crystal	system	theory	remark	initial-state Zn 1s binding-energy shift (relative to its element's mean in the defect-free film) [eV]	initial-state Zn 1s binding-energy shift (relative to the same atom without the defect) [eV]
amorphous In-Ga-Zn oxide (In:Ga:Zn = 10:1:1)	Zn atom (bonded to 4 O; 3.91 Å from the defect) at an O vacancy (charge 0; the missing O was bonded to 3 In; nearest metals In at 1.5 Å, In at 1.9 Å, In at 2.6 Å, In at 3.0 Å and In at 3.5 Å)	r2SCAN	not checked against measurements; a learned potential made the glass; with the core hole its sign may differ	0.29	0.07